DFT results

[r²SCAN+rVV10] Na2Te(111) with a CoPt(101) overlayer (remark: this method failed a lab check: work of separation): interfacial work of separation = 0.654 J/m2
[r²SCAN+rVV10] Y3Al5O12(100) with a ScPt3(100) overlayer (remark: this method failed a lab check: work of separation): interfacial work of separation = 1.76 J/m2
[r²SCAN+rVV10 with HSE06 band edges] F-43m BeTe(110) on I-42d CdGeAs2(100): barrier height for holes going from BeTe to CdGeAs2 = -0.557 eV, barrier height for electrons going from CdGeAs2 to BeTe = 1.37 eV
[r²SCAN with HSE06 band edges] GaAs(001)/HfSi interface (remark: this method failed a lab check: a barrier's change between two contacts on one III–V crystal; this method failed a lab check: a barrier's change between two nitrides or other such compounds on Si or Ge): electron barrier height = 0.568 eV, hole barrier height = 0.657 eV